DFT results

formula & system & functional & remark & result \\
\hline
Ir–Cl bond scission in IrCl* to give Ir* and Cl* on O-modified Ir(111) (9.7 O adatoms per nm²) & 1.03 nm² cell & rev-vdW-DF2 & this method puts whole depositions too far uphill; the layer rearranges into a higher form than its reference, and a lower one may exist; the search may have missed a lower arrangement of the layer & reaction energy with each species adsorbed separately 0.60 eV \\
reaction CH3N* → CH2N* + H* on Si-terminated ZrSi2(021) (axes c < a < b) & - & RPBE//rev-vdW-DF2 & not checked against measurements & reaction energy with each species adsorbed separately 0.37 eV \\
clean m-HfO$_{2}$(001) & etch step (*F)3(*O)2(*OH)HfF → the surface without it + HfF4(g) (HfF4 leaving; once the site has reacted with 4 HF), 1.06 nm² cell & ωB97M-V//r²SCAN+rVV10 & not checked against measurements; it's only for a move to another site; the surface is metastable, as it has a lower form & reaction energy excluding product desorption 0.96 eV \\
MoI* + H* → Mo* + HI* on an Si-terminated tetragonal-phase MoSi$_{2}$(112) slab & - & r²SCAN+rVV10//rev-vdW-DF2 & this method puts whole depositions too far uphill & reaction energy with each species adsorbed separately 2.74 eV \\
clean TiN(100) surface & reaction [C2H3O2]* + HfCl4 → Cl* + [C2H3O2]HfCl3* at a full inhibitor layer of acetic acid (bound by AcOH → C2H3O2* + ½ H2; 5.6 per nm²), 1.78 nm² cell & rev-vdW-DF2//r²SCAN+rVV10 & not checked against measurements; in the adsorbed product the ligand only bridges to the surface; other bonds change too & reaction energy to the adsorbed products, relative to the separated reactants -0.60 eV \\
bare W(110) & reaction Si2Cl6 → Si(SiCl3)Cl2* + Cl* at a full inhibitor layer of aniline (bound by aniline → C6H6N* + ½ H2; 2.0 per nm²), 1.48 nm² cell & r²SCAN+rVV10 & not checked against measurements; other bonds change too & reaction energy to the adsorbed products, relative to the separated reactants -2.54 eV \\
Si(100)-(2×1), with one F on each dimer atom & etch step (*Si)2GeF2 → the surface without it + GeF2(g) (GeF2 leaving; once the site has reacted with 1 F2; Ge in place of the reacting Si atom), 1.18 nm² cell & HSE06-D3(BJ)//r²SCAN+rVV10 with a ωB97M-V cluster correction & r2SCAN+rVV10 missed its lab check on desorption & reaction energy to the separated products 2.31 eV; ΔE$_{des}$ of the gaseous product 0.43 eV \\
reaction Co(cyclo[CCHCHCHCH])(Cp)* → Co(Cp)* + cyclo[CCHCHCHCH]* on Co(0001) & - & RPBE//rev-vdW-DF2 & this method puts whole depositions too far uphill & reaction energy with each species adsorbed separately 0.47 eV \\
loss of one H atom from adsorbed AlH(CH$_{3}$)$_{2}$F to the surface, forming Al(CH$_{3}$)$_{2}$F* and H*, on Al-terminated Al$_{3}$Ti(110) & - & r²SCAN+rVV10//rev-vdW-DF2 & this method puts whole depositions too far uphill & reaction energy with each species adsorbed separately -0.15 eV \\
reaction Ru(dmpd)* + O* → Ru(CH3C(CH2)CC(CH2)CH3)* + OH* on Ru(10-11) & dmpd: 2,4-dimethylpentadienyl & rev-vdW-DF2 & this method puts whole depositions too far uphill & reaction energy with each species adsorbed separately 0.36 eV \\
reaction TiCpCl* → Ti(Cp)* + Cl* on Si-terminated TiSi(210) (axes b < c < a) & - & RPBE//rev-vdW-DF2 & this method puts whole depositions too far uphill & reaction energy with each species adsorbed separately 0.79 eV \\
Co(PF$_{3}$)$_{2}$(ads) → Co(PF$_{3}$)(ads) + PF$_{3}$(ads) on mixed-terminated (Al/Co) CoAl(110) & - & rev-vdW-DF2 & this method puts whole depositions too far uphill & reaction energy with each species adsorbed separately -0.40 eV \\